First-principles data

crystal & case & method & remark & result \\
\hline
a-HfO2 with an OH site density of 6.7 sites/nm² & reaction [C5H13O2Si]* + Hf(NEtMe)4 → NEtMe* + [C5H13O2Si]Hf(NEtMe)3* (Hf(NEtMe)4 = tetrakis(ethylmethylamido)hafnium) at a full inhibitor layer of trimethoxy(propyl)silane (bound by Si(nPr)(OMe)3 + H* → SiC5H13O2* + CH4O; 2.5 per nm²), 1.19 nm² supercell, gas pressure 10 Pa & transition-state theory on ωB97M-V//r²SCAN+rVV10 & not checked against measurements; from a constrained structure, not a true saddle; one patch of a glass that a learned potential made; the final products' energy is unknown; with estimated vibrations & log10 of the net rate per site in s⁻¹, ignoring competing reactions (150 °C) -24.9; log10 of the net rate per site in s⁻¹, ignoring competing reactions (250 °C) -21.5; log10 of the net rate per site in s⁻¹, ignoring competing reactions (350 °C) -19.2 \\
a-SiO2 with an OH site density of 4.1 sites/nm² & reaction O-H* + Ru(PhEt)(Et-chd) → O-Ru(PhEt)(Et-chd·H)* (Ru(PhEt)(Et-chd) = (1-ethyl-1,4-cyclohexadiene)(ethylbenzene)ruthenium) at a full inhibitor layer of acetic acid (bound by AcOH + OH* → C2H3O2* + H2O; 3.4 per nm²), 1.45 nm² supercell, gas pressure 10 Pa & transition-state theory on optB88-vdW//r²SCAN+rVV10 & not checked against measurements; a spectator ligand has slipped on or left its metal; an unconfirmed saddle; one patch of a glass that a learned potential made; the product can fall back, so it assumes a further step that takes 1 s; the slab has a lower form; with estimated vibrations & log10 of the net rate per site in s⁻¹, ignoring competing reactions (150 °C) -27.8; log10 of the net rate per site in s⁻¹, ignoring competing reactions (250 °C) -25.7; log10 of the net rate per site in s⁻¹, ignoring competing reactions (350 °C) -24.2 \\
clean Ru(0001) & reaction Hf(NMe2)4 → C8H23HfN4* + H* (by C-H scission; Hf(NMe2)4 = tetrakis(dimethylamido)hafnium) at a full inhibitor layer of 3-hexyne (bound by hexyne → C6H9* + ½ H2; 3.2 per nm²), 1.57 nm² supercell, gas pressure 10 Pa & transition-state theory on rev-vdW-DF2//r²SCAN+rVV10 & not checked against measurements; a product has no bond to the surface, and might desorb; assumes that the H is carried off; with estimated vibrations & log10 of the net rate per site in s⁻¹, ignoring competing reactions (150 °C) -20.1; log10 of the net rate per site in s⁻¹, ignoring competing reactions (250 °C) -17.6; log10 of the net rate per site in s⁻¹, ignoring competing reactions (350 °C) -15.8 \\
bare TiN(100) & reaction [C8H10N]* + Ru(EtCp)2 → EtCp* + [C8H10N]Ru(EtCp)* (Ru(EtCp)2 = bis(ethylcyclopentadienyl)ruthenium) at a full inhibitor layer of N,N-dimethylaniline (bound by PhNMe2 → C8H10N* + ½ H2; 2.2 per nm²), 1.78 nm² cell, gas at 10 Pa & transition-state theory on r²SCAN+rVV10 & not checked against measurements; from a constrained structure, not a true saddle; its electronic state is in doubt; the final products' energy is unknown; with estimated vibrations & log10 of the net rate per site in s⁻¹, ignoring competing reactions (150 °C) -75.3; log10 of the net rate per site in s⁻¹, ignoring competing reactions (250 °C) -61.1; log10 of the net rate per site in s⁻¹, ignoring competing reactions (350 °C) -51.4 \\
a-Si3N4 with an areal density of 4.3 per nm² for NH2 and 4.3 per nm² for NH & reaction Ru(tmm)(CO)3 → Ru(tmm)(CO)2* + CO (Ru(tmm)(CO)3 = tricarbonyl(trimethylenemethane)ruthenium) at a full inhibitor layer of butanal (bound by butanal → C4H8O*; 0.9 per nm²), 1.16 nm² supercell, gas pressure 10 Pa & transition-state theory on r²SCAN+rVV10 & not checked against measurements; an unconfirmed saddle; its edge-sharing tetrahedra may be unusually reactive; one patch of a glass that a learned potential made; the slab has a lower form; with estimated vibrations & log10 of the net rate per site in s⁻¹, ignoring competing reactions (150 °C) -12.0; log10 of the net rate per site in s⁻¹, ignoring competing reactions (250 °C) -9.7; log10 of the net rate per site in s⁻¹, ignoring competing reactions (350 °C) -8.2 \\
a-TiO2 with an OH site density of 4.1 sites/nm² & reaction O-[C3H9Si]* + Ti(NMe2)4 → O-Ti(NMe2)3* + [C3H9Si]NMe2 (Ti(NMe2)4 = tetrakis(dimethylamido)titanium) at a full inhibitor layer of (dimethylamino)trimethylsilane (bound by SiMe3(NMe2) + H* → SiC3H9* + C2H7N; 3.4 per nm²), 1.46 nm² supercell, gas pressure 10 Pa & transition-state theory on optB88-vdW//r²SCAN+rVV10 & not checked against measurements; an unconfirmed saddle; one patch of a glass that a learned potential made; the separated products may be too high; with estimated vibrations & log10 of the net rate per site in s⁻¹, ignoring competing reactions (150 °C) -25.8; log10 of the net rate per site in s⁻¹, ignoring competing reactions (250 °C) -22.3; log10 of the net rate per site in s⁻¹, ignoring competing reactions (350 °C) -19.9 \\
clean Mo(110) & reaction [C4H9S]* + Mo(CO)6 → [C4H9S]Mo(CO)5* + CO at a full inhibitor layer of butanethiol (bound by BuSH → C4H9S* + ½ H2; 5.9 per nm²), 1.54 nm² supercell, gas pressure 10 Pa & transition-state theory on optB88-vdW//r²SCAN+rVV10 & not checked against measurements; a structure isn't fully relaxed; from a constrained structure, not a true saddle; the final products' energy is unknown; with estimated vibrations & log10 of the net rate per site in s⁻¹, ignoring competing reactions (150 °C) -62.5; log10 of the net rate per site in s⁻¹, ignoring competing reactions (250 °C) -51.0; log10 of the net rate per site in s⁻¹, ignoring competing reactions (350 °C) -43.1 \\
a-Al2O3 with an OH site density of 7.2 sites/nm² & reaction PH2(tBu) → C4H10P* + H* (by P-H scission, with the H going to the surface's O; PH2(tBu) = (tert-butyl)phosphine), 1.11 nm² supercell, gas pressure 10 Pa & transition-state theory on r²SCAN+rVV10 & this method missed its lab check on sticking probabilities; a lower path may exist; one patch of a glass that a learned potential made; the product can fall back, so it assumes a further step that takes 1 s; the slab has a lower form & log10 of the net rate per site in s⁻¹, ignoring competing reactions (150 °C) -17.7; log10 of the net rate per site in s⁻¹, ignoring competing reactions (250 °C) -16.9; log10 of the net rate per site in s⁻¹, ignoring competing reactions (350 °C) -16.3; log10 of the net rate per site in s⁻¹, ignoring competing reactions (450 °C) -15.8 \\